Compound  System  Method  Remark  Quadrupole coupling C_Q of ¹¹⁵In [MHz]
melt-quenched amorphous InGaZnO4 (quench rate 270 K/ps)  In atom (bonded to 5 O at 2.07 to 2.33 Å) (the higher in coupling of 2 such), defect-free, quenched sample 4  HSE06 on r²SCAN geometries  such values missed their lab check, which had only other elements; a learned potential made the glass  445